Simulation summary

SrSc2S3O in Cmc21, +2.25% biaxial strain in the (001) plane, other dimensions held by PET-OMat-S+D3(BJ) (machine-learned potential) => strain-induced change in total energy 9.277 meV/atom, avg. in-plane stress (+ = tension) 3.209 GPa
Ruddlesden–Popper Ti2Sr3O7 in I4/mmm, (110) biaxial strain, ε = -1.5% by PET-OMat-S+D3(BJ) (machine-learned potential) => strain-induced change in total energy 5.675 meV/atom, avg. in-plane stress (+ = tension) -4.809 GPa
Pd8Te in I4/mmm, +2.25% uniaxial strain along [110], other dimensions held by MACE-MPA-0 (machine-learned potential) => strain-induced change in total energy 3.876 meV/atom, tension-positive uniaxial stress 3.381 GPa
GaIn6N7 in R3, uniaxially strained by +1.2% along [1-100] by PET-OMat-S (machine-learned potential) => strain-induced change in total energy 1.093 meV/atom, tension-positive uniaxial stress 1.924 GPa
SnTi2 in P63/mmc, uniaxially strained by -1.5% along [11-20] by HISS => strain-induced change in total energy 2.578 meV/atom, tension-positive uniaxial stress -3.009 GPa
PtCu in C2, -3.6% biaxial strain in the (100) plane, other dimensions held by DFT (r2SCAN) => strain-induced change in total energy 63.66 meV/atom, avg. in-plane stress (+ = tension) -22.83 GPa
Co2C in Pnnm, uniaxially strained by -1.5% along [100] by PET-OMAD-S (machine-learned potential) => strain-induced change in total energy 1.163 meV/atom, tension-positive uniaxial stress -2.789 GPa
Mg3Cd4S2Se5 in R3m, (11-20) biaxial strain, ε = +1.2% by SevenNet-l3i5+D3(BJ) (machine-learned potential) => strain-induced change in total energy 2.234 meV/atom, avg. in-plane stress (+ = tension) 1.432 GPa
ZrSiS in P4/nmm, (110) biaxial strain, ε = -3% by DFT (r2SCAN) => strain-induced change in total energy 33.30 meV/atom, avg. in-plane stress (+ = tension) -11.16 GPa
ordered Ga0.6Al0.4As in I-4m2, (001) biaxial strain, ε = +1% by DFT (r2SCAN) => strain-induced change in total energy 1.639 meV/atom, avg. in-plane stress (+ = tension) 1.184 GPa
Sn3Co2 in P-4c2, (001) biaxial strain, ε = -2% by MACE-MPA-0 (machine-learned potential) => strain-induced change in total energy 8.367 meV/atom, avg. in-plane stress (+ = tension) -3.756 GPa
Si in Ia-3, uniaxially strained by -3% along [110] by PET-OMAD-S (machine-learned potential) => strain-induced change in total energy 5.310 meV/atom, tension-positive uniaxial stress -3.155 GPa
Ca4Ni4Al in C2/m, +1.5% biaxial strain in the (010) plane by DFT (r2SCAN) => strain-induced change in total energy 2.995 meV/atom, avg. in-plane stress (+ = tension) 1.488 GPa
guanajuatite (Bi2Se3), uniaxially strained by -0.75% along [010] by GFN1-xTB (tight binding) (remark: doubtful: it relaxed to a cell whose proportions differ from the given one's by over 8%) => strain-induced change in total energy 0.286 meV/atom, tension-positive uniaxial stress -0.485 GPa
Co4Nb3TaP4 in Pm, applied [100]–[001] shear of +4.5% by DFT (r2SCAN) => strain-induced change in total energy 10.42 meV/atom, shear stress τ 5.955 GPa
monoclinic HfO2 in P21/c, +4.5% shear strain between [010] and [001] by DFT (r2SCAN) => strain-induced change in total energy 7.515 meV/atom, shear stress τ 4.652 GPa